Calculated properties

Compound, Space group, Case, Method, Energy of substitution [eV]
AuAgS4, "P2/c, no. 13", "As replacing S (As_S) (site 1 of 2), 1 in 16", DFT (PBEsol), 0.51
tetragonal lead titanium oxide, "P4mm, no. 99", "Sn replacing Pb (Sn_Pb), 1 in 8", MACE-MPA-0+D3(BJ) (machine-learned potential), -0.01